Computed values

With the Boltzmann equation for a metal (r²SCAN, scaled by Ziman's formula, with PBEsol's spin-orbit correction), we obtain for TaBe$_{3}$ in R$\bar{3}$m (spin-orbit: if heavy) a ρ$_{ph}$(77 K) from Ziman's resistivity formula of 2.00 μΩ-cm.